At the rev-vdW-DF2 level, CuPt3Sn4Te4 (P1) shows a formation energy of -0.39 eV/atom.
At the r2SCAN+D4 level, monoclinic TaSc2S6 (C2/m) shows a formation energy of -1.54 eV/atom.